Simulation summary

Cs2TlInTe2 [Pm, #6] (superlattice period 1 + 1) was studied in AK13, where its ε∞ (isotropic average) equals 5.216 and its zero-frequency electronic refractive index (directional average) equals 2.284.
InAl4P5 [R3m, #160] ((0001) plane strained biaxially by -0.5%) was studied in r2SCAN meta-GGA, where its cell parameter a equals 3.908 Å, its cell length c equals 48.32 Å, its volumetric mass density equals 2.944 g/cm³, its mean nearest-neighbor separation equals 2.377 Å, its min. In–1NN distance equals 2.475 Å and its maximum first-shell bond length around indium equals 2.548 Å.
Within MACE-MPA-0 (machine-learned potential), Sc2AsS [R-3m] is found to have a B0 of 85 GPa.
Within optB88-vdW, W2SeSTe2 [Pm] is found to have an E_form of -0.32 eV per atom.
Within PET-OMAD-S (machine-learned potential), YSc4InN6 [P-3m1, #164] is found to have an elastic stiffness coefficient c44 of 116.6 GPa, a Voigt-Reuss-Hill Poisson ratio ν_VRH of 0.224, a polycrystalline longitudinal sound velocity of 8.167 km/s, a transverse acoustic velocity vT in polycrystalline form of 4.873 km/s and a θD from elastic constants of 703.8 K.
Within rVV10, ScInTe3 [Cmc2_1, #36] (remark: without LO-TO splitting) is found to have an ω_max(Γ) of 217 1/cm.
Within HSE06 hybrid DFT, MgZnO2 [P-6m2] (at 8 GPa) is found to have a calculated E_gap of 2.97 eV. Experiment gives Mg0.5Zn0.5O (alloy) a band gap of 4.5 eV (film, metastable solid solution).
Ti2WNi [Fm-3m, #225] ([001] axis strained uniaxially by +1.5%) was studied in LDA (VWN), where its N(E) within ~0.2 eV of EF equals 0.524 states/eV per atom and its Fermi velocity averaged over the Fermi surface equals 3.017 10⁵ m/s.